Simulation summary

GGA-PBEsol predicts that a neutral missing indium atom in Al2 Ga1 In1 O6 (R3, no. 146) (40-atom cell) has a net spin magnetization integrated over the cell of 2.999 μ_B and a maximum local spin moment of 0.397 μ_B.